With B2GP-PLYP-D3(BJ)//ωB97X-D3(BJ), we obtain for the gas-phase dissociative electron attachment e⁻ + C6F14 → n-C3F7⁻ + n-C3F7 (parent molecule: perfluorohexane) (remark: not checked against measurements) a thermochemical threshold energy at 0 K of 1.56 eV.
With B2GP-PLYP-D3(BJ)//ωB97X-D3(BJ), we obtain for the gas-phase dissociative electron attachment e⁻ + Ti(CF3)(OMe)3 → Ti(OMe)3⁻ + CF3 (remark: not checked against measurements) a thermochemical threshold energy at 0 K of 2.74 eV.
Calculations on the gas-phase dissociative electron attachment e⁻ + ZnMe2(NMe3) → ZnMe(NMe3)⁻ (as loosely held pieces) + CH3 with PBE0-D3(BJ)//ωB97X-D3(BJ) (remark: not checked against measurements) yield a thermochemical threshold energy at 0 K of 2.51 eV.
With B2GP-PLYP-D3(BJ)//ωB97X-D3(BJ), we obtain for the gas-phase dissociative ionization e⁻ + FeI2(CO) → FeI2⁺ + CO + 2 e⁻ (remark: not checked against measurements; a ground state's spin is unsure) a thermochemical threshold energy at 0 K of 9.72 eV.